With r²SCAN+rVV10, we obtain for the reaction Si-Si + HCl → Si-Cl + H-Si of one molecule with one Si-Si bond in amorphous SiOₓ with x = 1.5 (modelled as Si44O66) (at one 2.38 Å bond picked for a low transition state, with the attacked Si bonded to 3 O and 1 Si, and the leaving Si to 2 O and 2 Si at angles of 108°, 108° and 115° to the bond, in the product) (remark: the glass is a bond-switching model) a Si–Si distance between the attacked center and the leaving atom of 3.52 Å, a distance between the attacked Si and the Cl of the molecule of 2.05 Å, an interatomic distance between the reacting molecule's Cl and the migrating H of 2.74 Å and a Si(leaving)–H(transferred) distance of 1.46 Å.